Simulation summary

Ba2CdP2 (Cmc21)
functional: hybrid DFT (HSE06)
magnetic moment: 0.00 μB per atom

Tl2MgSnTe4 (I-42m)
functional: r²SCAN+rVV10
magnetic moment: 0.00 μB per atom

Ca2C (Fm-3m)
functional: r²SCAN+rVV10
magnetic moment: 0.00 μB per atom

Ra₂BiTaO₆ (#166)
functional: hybrid DFT (HSE06)
magnetic moment: 0.00 μB per atom